alpha-quartz SiO2 (P3221), Al on Si's site next to interstitial Na, charge 0 by r2SCAN -> QTAIM charge of a single O atom 3.2 Å away from the defect centre -1.64 e, mean QTAIM charge q(O) of 2 atoms 3.4 Å from the centre of the defect -1.64 e, QTAIM charge of a single Si atom 3.5 Å away from the defect centre 3.25 e, QTAIM charge of a single O atom 3.5 Å away from the defect centre -1.64 e, QTAIM charge of a single Si atom 3.9 Å away from the defect centre 3.25 e, QTAIM charge of a single Si atom 4.0 Å away from the defect centre 3.26 e
monoclinic HfO₂ (P2₁/c), titanium at the hafnium position paired with magnesium at the hafnium position (Ti_Hf–Mg_Hf), in the q = -2 charge state by r2SCAN -> QTAIM charge of a single O atom 0.6 Å away from the defect centre -1.20 e, QTAIM charge of a single O atom 2.3 Å away from the defect centre -1.25 e, net Bader charge of one oxygen atom located 2.4 Å from the center of the defect, for the lower-valued of 2 kinds of site there -1.38 e, Bader charge of one O atom 2.4 Å from the defect center (higher value of the 2 types at that distance) -1.25 e, QTAIM charge of a single Hf atom 2.7 Å away from the defect centre 2.64 e, mean QTAIM charge q(O) of 3 atoms 2.9 Å from the centre of the defect -1.33 e